DFT results

V_O in amorphous In-Ga-Zn-O (In:Ga:Zn = 2:1:2 at. ratio), 161-atom sample no. 5, Fermi level at the conduction band minimum, against ½O2; HSE06 (relaxed in HSE06) (remark: a learned potential made the glass; not checked against measurements; corrected for the glass's own relaxation); E_f at the most stable site (q = +2): 1.76 eV
hexagonal TaSi₂ [P6₂22], C replacing Si; RPBE + defect scattering theory (remark: not checked against measurements); Δρ0,avg/c in the dilute limit: 16.0 μΩ cm per at.%
Si–N bond cleavage by aqueous HF₂⁻ in the silicon nitride cluster model SiF₃-NHSi(OH)₃, 3 further explicit waters, etchant at 1 mol/L, associative path; ωB97M-V/SMD//B3LYP-D4 (remark: this method missed its lab check); electronic energy of the fourth transition state relative to the separated reactants (Si-N breaks and H transfer): -113.6 kJ/mol; E_elec(PC) rel. to isolated reactants: -175.8 kJ/mol
formation of dmap* and SiCl₃* from SiCl₃OCH(CH₂N(CH₃)₂)(CH₃)* on the NiSi(111) surface terminated by Ni and Si, dmap: 1-dimethylamino-2-propoxide; r²SCAN+rVV10//rev-vdW-DF2 (remark: not checked against measurements); reaction energy relative to isolated adsorbed species, without coadsorbate interactions: -0.85 eV
solid W(C3H5N)(MeCN)Cl4 (C3H5N has SMILES C=CC[N-2]), molecular crystal, space group P21, 2 formula units per primitive cell, an ordered model of a disordered crystal; r²SCAN+rVV10//rev-vdW-DF2 (remark: the same calculation in rev-vdW-DF2 missed its lab check on differences between like compounds; melting and decomposition are ignored; a free molecule has an imaginary mode); vapour pressure at 25 °C expressed as log₁₀(p/Pa): -6.6; vapour pressure at 125 °C expressed as log₁₀(p/Pa): -0.4; vapour pressure at 175 °C expressed as log₁₀(p/Pa): 1.6; vapour pressure at 225 °C expressed as log₁₀(p/Pa): 3.2; T_sub at a vapor pressure of 1 Torr: 464 K
MeSO3H adsorbed on bare α-MoO3(010), coverage 0.77 per nm², intact; r²SCAN+rVV10; net QTAIM charge of the adsorbate: 0.01 e; adsorption-induced vacuum level shift: -0.33 eV
gaseous HfCl2(OtBu), name: (tert-butoxo)dichlorohafnium; ωB97M-V//ωB97X-D3(BJ) (remark: not checked against measurements); ionisation energy (vertical): 7.22 eV; adiabatic IE: 6.92 eV; EA_vert: 0.88 eV; electron affinity (adiabatic): 0.94 eV; VDE of the anion: 1.04 eV
Al substituting for Cu at the coincidence interface of Al-terminated θ-CuAl2(001) with TiN(001), one antisite atom per 0.72 nm², matched at 1:4 surface cells, rotated by 0°, TiN strained by 0.3% and 0.3%; r2SCAN (remark: this method missed its lab check; an idealized interface, with no sites tried inside the TiN); Rice–Wang cohesion change ΔW_sep per antisite atom on the CuAl₂ fracture surface (negative means embrittling, positive means strengthening): -0.29 eV; ΔW_sep, antisite on the CuAl₂ fracture surface, per unit area: -0.06 J m⁻²
amorphous organosilicate dielectric (SiCOH) with a CH₂ bridge fraction of 0.25 (model composition Si₃₂C₁₆O₄₈H₃₂), reaction Si-C + H2O → Si-OH + H-C of one molecule with one Si-C bond, mean over 3 typical bonds; PBE0-D3(BJ) on r²SCAN+rVV10 geometries (remark: the same calculation in r2SCAN+rVV10 missed its lab check on reaction energies; the glass is a bond-switching model); product-state energy with the free molecule plus empty glass as the zero of energy (negative = more stable): -0.20 eV
Si0.5Ge0.5(100)-(2×1), with one H on each dimer atom, then modified (H replaced by Cl: 6.5 per nm²), recoil ejection of Cl from the surface, kick along the outward normal to the Cl atom, which has 1 Cl-Ge bond to the surface and is outermost, 1.22 nm² cell at 0 K, one trajectory after a recoil of 4.014 eV; r²SCAN molecular dynamics; Cl kinetic energy perpendicular to the surface at 13.19 fs: 3.00 eV; Cl kinetic energy perpendicular to the surface at 25.17 fs: 2.04 eV; Cl kinetic energy perpendicular to the surface at 43.24 fs: 1.15 eV; Cl kinetic energy perpendicular to the surface at 66.26 fs: 0.68 eV; Cl kinetic energy perpendicular to the surface at 94.08 fs: 0.45 eV
gaseous WBr4, name: tungsten tetrabromide; ωB97M-V//ωB97X-D3(BJ) (remark: not checked against measurements); ionisation energy (vertical): 8.19 eV; adiabatic IE: 8.00 eV; EA_vert: 1.92 eV; electron affinity (adiabatic): 2.47 eV; VDE of the anion: 2.98 eV
polar orthorhombic (Pca21) ZrO2 with Al on 6.25% of the cation sites and compensating vacancies on 1.56% of the O sites, with the dopants filling adjacent cation planes in turn, normal to the polar phase's b axis, stress-free, Zr30Al2O63 cell; r2SCAN (remark: not checked against measurements); unit-cell edge length a: 5.288 angstrom; b lattice parameter: 5.059 angstrom; c-axis lattice constant: 5.097 angstrom
Si(100)-(2×1), with one H on each dimer atom, butanal adsorbed, 1.18 nm² cell; r²SCAN+rVV10 (remark: not checked against measurements); molecular adsorption energy, E(surface + molecule) − E(surface) − E(molecule): -0.34 eV
gas-phase reaction IrH(PF₃)₂⁻ → Ir(PF₃)₂⁻ + H; ωB97M-V//ωB97X-D3(BJ) (remark: not checked against measurements); energy change on dissociation at 0 K: 2.69 eV
fluorinated β-Ga2O3(010), with 11.6 F per nm², ligand transfer F* + SnCl4 → Cl* + SnFCl3, which hands Cl to a top Ga atom (originally bonded to 3 F and 2 O), 1.37 nm² cell; r²SCAN+rVV10 (remark: the surface is metastable, as it has a lower form); change in zero-point energy from the adsorbed state to the transition state: 0.00 eV; zero-point energy correction to the transition-state energy, relative to the separated reactants: 0.04 eV; ΔZPE of adsorption before reaction: 0.04 eV; ΔZPE of reaction (separated reactants → separated products): 0.00 eV
4H-SiC (P63mc) with a substitutional In concentration of 1.3×10²¹/cm³ (2.78% of C lattice sites), periodic array of neutral dopants, site beside 4 Si (hexagonal), at the undoped r2SCAN lattice, site symmetry 3m, no spin-orbit coupling; LAK on r²SCAN geometries (remark: not checked against measurements; another form is close in energy, and other methods may prefer it); calculated mean energy of the second-lowest minority-spin impurity band in the gap (above the valence band edge): 1.79 eV; calculated bottom of the second-lowest minority-spin impurity band in the gap (above the valence band edge): 1.43 eV; calculated top of the second-lowest minority-spin impurity band in the gap (above the valence band edge): 2.52 eV; filling of the second-lowest minority-spin impurity band in the gap: 81 %; share on In of the second-lowest minority-spin impurity band in the gap: 33 %; weight of the second-lowest minority-spin in-gap impurity band on the atoms neighboring In: 29 %
reaction [In(H₂O)₆]³⁺ + H₂PO₂⁻ ⇌ [In(H₂PO₂)(H₂O)₅]²⁺ + H₂O in aqueous solution, ligand, in any protonation state: hypophosphite; PBE0-D3(BJ)/SMD//B3LYP-D4 with 12 explicit outer waters (remark: the same calculation in ωB97M-V/SMD missed its lab check; the method's mean absolute error on like measurements is 2.2 log units); log10 K_assoc at T = 25 °C: 4.5
gas-phase reaction CH3NHCCH → CHCNH + CH3; a collision-limit estimate on ωB97M(2)//PBE0-D3(BJ) with Lindemann falloff (remark: not checked against measurements); log10 of the upper-bound first-order rate constant (s⁻¹) at 300 °C under 100 Pa of N₂: -8.7
antipolar o-HfO₂ (Pbca), clamped to the polar phase's (111) plane at -1% biaxial strain, in its own lowest orientation; LDA (remark: not checked against measurements); total energy difference with respect to the Pca2_1 ferroelectric film: -21.4 meV per formula unit
interstitial oxygen impurity in an asymmetric Σ75 coincidence boundary of fcc rhodium, (3 4̄ 0)/(2 1̄1 10), 52.2°, site ranked 84 of 164 from the most stable by a learned potential, 0.92 solute atoms per nm²; LAK + Landauer transport (remark: the same calculation in r2SCAN missed its lab check on pure metals' clean boundaries); added area-specific resistance vs. the undoped boundary: 0.039 fΩ m²; resistance-area product: 0.442 fΩ m²; mean electron reflection probability for incidence from the (3 4̄ 0) grain: 51.1 %; mean electron reflection probability for incidence from the (2 1̄1 10) grain: 50.6 %; Landauer conductance divided by cross-sectional area: 1.151 ×10¹⁵ S/m²
SiI⁺ formation from gaseous SiOI⁺ by neutral loss of O; ωB97M-V//ωB97X-D3(BJ) (remark: not checked against measurements); energy change on dissociation at 0 K: 3.99 eV
gas-phase dissociative ionization e⁻ + HfCl2(NEtMe) → HfCl2⁺ + NEtMe + 2 e⁻; ωB97M-V//ωB97X-D3(BJ) (remark: not checked against measurements); 0 K thermochemical limit for the reaction: 11.58 eV
low-density amorphous InGaZnO₄ (5.24 g/cm³), In atom (bonded to 5 O; 2.72 Å from the defect) at an O vacancy holding one H (charge -1; as H on metal; the missing O was bonded to 1 In, 1 Ga and 1 Zn; nearest metals In at 1.5 Å, Ga at 1.7 Å, Zn at 1.9 Å, Zn at 3.4 Å and Zn at 3.4 Å); r2SCAN (remark: such values missed their lab check, which had only other elements; a learned potential made the glass; metals trap two of the electrons, and in HSE06 such forms are almost never as stable as charge +1); ¹¹⁵In C_Q: -223 MHz; ηQ: 0.76
AlN [P6₃mc], ordered alloy with S on 1 of 8 N sites, wurtzite structure, neutral Al8N7S cell of symmetry P3m1, in tension along [0001], other stresses relaxed; HSE06 on r²SCAN geometries (remark: on a coarse k-mesh that may miss the band edges); E_LUMO − E_HOMO at the r²SCAN σ_max (0 in case of carrier doping by the impurity): 0.00 eV